## (101̄0)-oriented Pb₂SeSnTe₂ surface (#164), d_slab = 15.7 Å
r2SCAN+rVV10 results
surface energy: 0.48 J/m2

## (0001)-oriented Pt₂Si₃ surface (#194), d_slab = 12.1 Å
rSCAN results
remark: doubtful: it includes the strain energy of another functional's geometry
surface energy: 1.22 J/m2